Calculated properties

- Pbcn ZrO2 (010) slab in vacuum (4 cation layers), indexed on a 5.0 × 5.6 × 5.2 Å cell, bare: r2SCAN+rVV10 (remark: not checked against measurements; the Pbcn crystal isn't quite a minimum; it may have no barrier to the lower form; only metastable; the k-mesh can miss a band edge) average bulk-based EA of the two surfaces 0.11 eV
- isolated slab with 6 metal-atom layers built from bulk P42/nmc HfO2 in the (101) orientation, indexed on a 3.6 × 3.6 × 5.2 Å cell, bare: one-shot HSE06 on r2SCAN+rVV10 orbitals and geometries (remark: not checked against measurements; the k-mesh can miss a band edge) average bulk-based EA of the two surfaces 2.01 eV
- a free-standing (111) film of 5 cation layers cut from polar orthorhombic (Pca21) Hf0.5Zr0.5O2, polar axis c, Hf and Zr in alternate planes, with 3 NH3 taken up on each face per 45 Å² cell: one-shot HSE06 on r2SCAN+rVV10 orbitals and geometries (remark: not checked against measurements; the lowest empty level may be a vacuum state; sensitive to the arrangement of H; the k-mesh can miss a band edge) electron affinity χ of the positively poled surface 0.66 eV, electron affinity of the negative polar surface 2.00 eV, computed band gap (counting any surface states) 3.1 eV
- freestanding (100) film of orthorhombic TiO2 (brookite, space group Pbca) with a thickness of 6 cation layers, indexed on a 9.2 × 5.4 × 5.1 Å cell, in-plane lattice relaxed, with areas as cut, bare: one-shot HSE06 on r2SCAN+rVV10 orbitals and geometries (remark: not checked against measurements; one-shot gaps come out too wide in this compound; the k-mesh can miss a band edge) electron affinity averaged over both surfaces 4.54 eV, computed band gap (counting any surface states) 4.3 eV
- free-standing rs-GaN(110) (bulk space group Fm-3m, thickness of 12 cation layers), bare: r2SCAN+rVV10 (remark: not checked against measurements; it may have no barrier to the lower form; only metastable; the k-mesh can miss a band edge) average bulk-based EA of the two surfaces 4.55 eV
- a free-standing (0001) film of 8 cation layers cut from α (corundum, R-3c) Al2O3, indexed on a 4.8 × 4.8 × 13.0 Å cell, with 1 HF taken up on each face per 20 Å² cell: r2SCAN+rVV10 (remark: not checked against measurements; sensitive to the arrangement of H; the k-mesh can miss a band edge) average bulk-based EA of the two surfaces 2.56 eV
- free-standing (110) film of 10 cation layers cut from zinc blende (F-43m) AlN, indexed on a 4.4 × 4.4 × 4.4 Å cell, 2×2 cell, with 3 HF taken up on each face per 54 Å² cell: one-shot HSE06 on r2SCAN+rVV10 orbitals and geometries (remark: not checked against measurements; sensitive to the arrangement of H; the k-mesh can miss a band edge) average bulk-based EA of the two surfaces 4.09 eV
- 2-cation-layer CeO2(111) slab (fluorite, Fm-3m) in vacuum, bare: one-shot HSE06 on r2SCAN+rVV10 orbitals and geometries (remark: not checked against measurements; one-shot gaps come out too wide in this compound; the k-mesh can miss a band edge) average bulk-based EA of the two surfaces 2.76 eV